copper in Fm3̄m, B_i–B_i defect pair, supercell of 108 sites, pair distance 3.96 Å, 1 shared host neighbour, each B with 6 neighbouring Cu
functional: r²SCAN
remark: not checked against measurements; the lone B has another site of nearly the same energy; the interaction reaches far, so further shells and periodic images may matter; may not be converged with the k-mesh
Eb (positive if bound): 0.095 eV